DFT results

a-InGaZnO4, O atom (bonded to 3 In and 1 Zn; 2.76 Å from the defect) at an O vacancy (charge 0; the missing O was bonded to 1 In and 3 Zn; nearest metals In at 1.5 Å, Zn at 2.0 Å, Zn at 2.1 Å, Zn at 2.2 Å and Ga at 3.9 Å) by HSE06 on r2SCAN geometries (remark: such values missed their lab check; a learned potential made the glass) -> quadrupole coupling C_Q of ¹⁷O 2.50 MHz
amorphous SiO2 with 4.1 OH per nm², reaction Ru(C6H6)(chd) → Ru(C6H6)* + chd (Ru(C6H6)(chd) = (benzene)(1,3-cyclohexadiene)ruthenium) at a full inhibitor layer of (dimethylamino)trimethylsilane (bound by SiMe3(NMe2) + H* → SiC3H9* + C2H7N; 2.8 per nm²), 1.45 nm² cell, gas at 10 Pa by transition-state theory on optB88-vdW//r2SCAN+rVV10 (remark: not checked against measurements; a higher saddle may lie on the way; a spectator ligand has slipped on or left its metal; from a constrained structure, not a true saddle; one patch of a glass that a learned potential made; the constraint may raise the top; the slab has a lower form; the true top may be higher; with estimated vibrations) -> log10 of the net rate per site in s⁻¹, ignoring competing reactions (150 °C) -44.0, log10 of the net rate per site in s⁻¹, ignoring competing reactions (250 °C) -35.8, log10 of the net rate per site in s⁻¹, ignoring competing reactions (350 °C) -30.3